{"formula": "tetragonal BaSrPb2Cd4O8", "sg": "I4/mmm, #139", "case": "(211) face", "xc": "DFT-r2SCAN", "surface energy γ [J/m2]": 0.12}
{"formula": "orthorhombic SrMg2O3", "sg": "Immm, #71", "case": "(103) face", "xc": "r²SCAN+rVV10", "surface energy γ [J/m2]": 1.44}
{"formula": "monoclinic Au2NbSbO6", "sg": "C2/m, #12", "case": "(111) face", "xc": "DFT-r2SCAN", "remark": "perhaps lowered by a distortion", "surface energy γ [J/m2]": 0.83}
{"formula": "orthorhombic AgCuFeAlTe4", "sg": "Pmm2, #25", "case": "(100) face", "xc": "r²SCAN+rVV10", "surface energy γ [J/m2]": 0.46}
{"formula": "triclinic Sr4Ca4Ti3Ge5O24", "sg": "P1, #1", "case": "(010) face", "xc": "DFT-r2SCAN", "surface energy γ [J/m2]": 1.22}
{"formula": "NbCr4C2N", "sg": "R-3m", "case": "(01-18) surface", "xc": "DFT-r2SCAN", "surface energy γ [J/m2]": 1.55}
{"formula": "monoclinic Cu2Ge3O8", "sg": "C2/m, #12", "case": "(100) face", "xc": "DFT-r2SCAN", "surface energy γ [J/m2]": 0.65}
{"formula": "orthorhombic SiO2 (silica)", "sg": "Cmc21, #36", "case": "(010) face", "xc": "r²SCAN+rVV10", "surface energy γ [J/m2]": 1.59, "observed": "SiO2 (amorphous): mean surface energy 0.26 J/m² (siloxane (Si-O-Si) surface)"}
{"formula": "monoclinic Mo6Co5Si7", "sg": "C2/m, #12", "case": "(111) face, spin polarisation off", "xc": "DFT-r2SCAN", "surface energy γ [J/m2]": 2.60}
{"formula": "monoclinic Bi2Mg10Te7", "sg": "C2, #5", "case": "(30-2) face", "xc": "r²SCAN+rVV10", "surface energy γ [J/m2]": 0.46}
{"formula": "hexagonal ScCrCAs", "sg": "P63mc, #186", "case": "(10-10) face", "xc": "DFT-r2SCAN", "surface energy γ [J/m2]": 1.39}
{"formula": "orthorhombic ScTaB4", "sg": "Immm, #71", "case": "(011) face", "xc": "DFT-r2SCAN", "surface energy γ [J/m2]": 2.88}